Calculated properties

HSE06 hybrid DFT predicts that As at the S position (As_S) (site 2 of 2) in Ag2In2S3Te (C2, No. 5) (1 out of 12) has a calculated maximum gap around the Fermi energy of 0.830 eV, a calculated HOMO-LUMO gap of 0.830 eV, a net spin magnetic moment per cell of 1 μB and a maximum site-projected spin moment of 0.362 μB.
HSE06 hybrid DFT gives Re at the Al position (Re_Al) (4-fold site) in theta-Al2O3 (12.5% Re-doped) a calculated maximum gap around the Fermi energy of 2.551 eV, a calculated HOMO-LUMO gap of 2.551 eV and a net spin magnetic moment per cell of 2 μB. When undoped Al2O3 (θ, C2/m) is measured, the band gap is 7.4 eV.
DFT (PBEsol) gives Ca at the Mg position (Ca_Mg) in CMgN2 (R-3m, No. 166) (1 out of 16) a calculated maximum gap around the Fermi energy of 3.641 eV and a calculated HOMO-LUMO gap of 3.641 eV.
r2SCAN+SOC predicts that Cl substituting for S (site 2 of 3) in Bi3PS3 (P21/m) (1 in 12) has a calculated maximum gap around the Fermi energy of 0.223 eV and a calculated HOMO-LUMO gap of 0.000 eV.
r2SCAN+D3(BJ)-ATM predicts that K at the Sr position (K_Sr) (8-fold site) in IrO6Sr3 (P2_1/c, No. 14) (1 out of 12) (remark: not the ground state) has a calculated maximum gap around the Fermi energy of 0.413 eV and a calculated HOMO-LUMO gap of 0.000 eV.
OFR2 predicts that a neutral As-on-S antisite in As2SSe2 (R-3m) (35-atom cell) (remark: doubtful: the cells may differ in a second way, such as a distortion that only some of them made, so their differences needn't come from the stated change) has a calculated maximum gap around the Fermi energy of 0.656 eV. In experiments on undoped As2SSe2 (amorphous), the optical gap is 1.62 eV (298 K, photon energy where absorption coefficient is about 8 cm-1, optical transmission).
TPSSh predicts that S at the O position (S_O) in davemaoite (CaO3Si) (Pm-3m, No. 221) (1 out of 24) has a calculated maximum gap around the Fermi energy of 3.881 eV and a calculated HOMO-LUMO gap of 3.881 eV.
B3LYP predicts that Ce at the La position (Ce_La) in AlLaO6W (P312, No. 149) (1 out of 6) has a calculated maximum gap around the Fermi energy of 3.110 eV, a calculated HOMO-LUMO gap of 1.785 eV, a net spin magnetic moment per cell of 1 μB and a maximum site-projected spin moment of 0.942 μB.
DFT-LDA gives a neutral I interstitial in Zn3AsBr2I (Pm) (28-atom cell) a calculated maximum gap around the Fermi energy of 1.238 eV and a calculated HOMO-LUMO gap of 0.000 eV.
HSE06 hybrid DFT gives Sb at the Sn position (Sb_Sn) (next to 1 Ge, 1 Si and 2 Sn) in Ge5Si6Sn3 (P1, No. 1) (1 out of 6) a calculated maximum gap around the Fermi energy of 0.529 eV and a calculated HOMO-LUMO gap of 0.000 eV.
DSH predicts that Ca3O8V2 (C2/m, No. 12) has a calculated maximum gap around the Fermi energy of 7.005 eV and a calculated HOMO-LUMO gap of 7.005 eV. Experimentally, Ca3O8V2 (R3c) has an optical gap of 3.5 eV (fundamental absorption boundary, optical absorption).
r2SCAN-L predicts that a neutral S self-interstitial (S_i) in S5Te2Zn7 (Cm, No. 8) (supercell size: 28 atoms) has a calculated maximum gap around the Fermi energy of 1.331 eV and a calculated HOMO-LUMO gap of 1.331 eV.
DFT (PBEsol) predicts that P at the S position (P_S) in Au2BaS4Sn (I222, No. 23) (1 out of 16) has a calculated maximum gap around the Fermi energy of 0.347 eV and a calculated HOMO-LUMO gap of 0.000 eV.
HSE06 hybrid DFT gives a neutral Gd vacancy (5-fold site) in Gd2Cl3 (C2/m) (30-atom cell) a calculated maximum gap around the Fermi energy of 0.508 eV, a calculated HOMO-LUMO gap of 0.508 eV, a net spin magnetic moment per cell of 80 μB and a maximum site-projected spin moment of 7.163 μB. Experiment gives undoped Gd2Cl3 (C2/m) a band gap of 0.85 eV (from slope of log resistivity vs 1/T, resistivity versus temperature).
DFT (PBEsol) gives a neutral missing O atom (v_O) (site 1 of 8) in BaO12Sr3Zr4 (Pm, No. 6) (supercell size: 40 atoms) a calculated maximum gap around the Fermi energy of 3.194 eV and a calculated HOMO-LUMO gap of 0.380 eV.
PBEsol0 gives Cd2MgSeTe2 (C2, No. 5) a calculated maximum gap around the Fermi energy of 1.819 eV and a calculated HOMO-LUMO gap of 1.819 eV.